Calculated properties

Calculations on a Zn-on-Ta substitution in M-type TaLuO4 in C2/c, No. 15 (1/4 substitution) with r2SCAN yield a total spin moment per cell of 3 μ_B and a maximum atom-resolved spin moment of 0.774 μ_B. With WC, we obtain for a neutral Si vacancy in Zn2GeSi2O8 in P-1, No. 2 (26-atom host supercell) a total spin moment per cell of 4 μ_B and a maximum atom-resolved spin moment of 0.798 μ_B. Calculations on a Mg-on-Pb substitution in beta-PbO2 in P42/mnm, No. 136 (Mg doping level: 25%) with optB88-vdW yield a total spin moment per cell of 2 μ_B and a maximum atom-resolved spin moment of 0.294 μ_B. Calculations on a neutral Cs vacancy in NiCdCs2F6 in Fm-3m, No. 225 (30-atom host supercell) with r2SCAN (remark: not the ground state) yield a total spin moment per cell of 7 μ_B and a maximum atom-resolved spin moment of 1.988 μ_B. Calculations on a Hg-on-Li substitution in LiSbF6 in R-3, No. 148 (1/4 substitution) with mTASK yield a total spin moment per cell of 1 μ_B and a maximum atom-resolved spin moment of 0.590 μ_B. Calculations on a Ge-on-As substitution (site 1 of 2) in Al7P5As2 in R3m, No. 160 (1/8 substitution) with LDA (remark: doubtful: the moment doesn't fit the electron count, so bands are partly filled on this k-mesh) yield a total spin moment per cell of 0.555 μ_B and a maximum atom-resolved spin moment of 0.215 μ_B. Calculations on a F-on-O substitution in NiC4N2H8O4 in C2/m, No. 12 (1/8 substitution) with rVV10 (remark: doubtful: the cell isn't fully relaxed) yield a total spin moment per cell of 5 μ_B and a maximum atom-resolved spin moment of 1.592 μ_B. With BEEF-vdW, we obtain for Sn substituting for Pb in NiPbF6 in R-3 (1 in 4) a total spin moment per cell of 7.998 μ_B and a maximum atom-resolved spin moment of 1.691 μ_B.